Computed values

* Sr/Ti co-substituted AlN in the layered hexagonal phase, kept flat, with cation-site fractions of 25% and 25%, respectively, zero stress, one Al24Sr12Ti12N48 special quasirandom structure (SQS): HSE06 on r2SCAN+rVV10 geometries (remark: not checked against measurements) VBM relative to wurtzite, aligned at the anions 0.23 eV, conduction band edge position relative to the wurtzite conduction band edge, aligned at the anions -0.49 eV
* NaCl-type Zn0.67Mg0.33O with Sc on 12.5% of cation sites, compensated by 6.25% cation-site vacancies, zero stress, one Zn23Mg16Sc6O48 special quasirandom structure (SQS): HSE06 on r2SCAN+rVV10 geometries (remark: not checked against measurements) VBM relative to wurtzite, aligned at the anions -0.20 eV, conduction band edge position relative to the wurtzite conduction band edge, aligned at the anions 0.72 eV
* Zn0.67Mg0.33O with 2.08% of anion sites occupied by Se, in the layered hexagonal form held flat, zero stress, one Zn32Mg16O47Se special quasirandom structure (SQS): HSE06 on r2SCAN+rVV10 geometries (remark: not checked against measurements) VBM relative to wurtzite, aligned at the anions 0.12 eV, conduction band edge position relative to the wurtzite conduction band edge, aligned at the anions 0.10 eV